{"compound": "LaIrAl2", "space_group": "R-3m", "method": "r²SCAN", "nearest neighbours (Ir–Al) [Å]": 2.52, "nearest neighbours (La–Al) [Å]": 3.27}
{"compound": "ThReBr", "space_group": "#164", "method": "r2SCAN+rVV10", "electrons per atom (filled shells, Br 4p)": 5.3, "band centre from the Fermi level (filled shells, Br 4p) [eV]": -4.89}
{"compound": "Ra₂LaMoO₆", "space_group": "#12", "method": "r2SCAN+U", "electrons per atom (filled shells, La 5d)": 1.4, "band centre from the valence band top (filled shells, La 5d) [eV]": -3.90, "electrons per atom (filled shells, La 4f)": 0.3, "band centre from the valence band top (filled shells, La 4f) [eV]": -2.81, "electrons per atom (filled shells, Mo 4d)": 3.5, "band centre from the valence band top (filled shells, Mo 4d) [eV]": -4.68}
{"compound": "Ni₂InSn", "space_group": "#25", "method": "r²SCAN", "interband ε2 (0.5 eV)": 42, "interband ε2 (0.75 eV)": 35, "interband ε2 (1 eV)": 30, "interband ε2 (1.25 eV)": 33, "interband ε2 (1.5 eV)": 24, "interband ε2 (2 eV)": 11}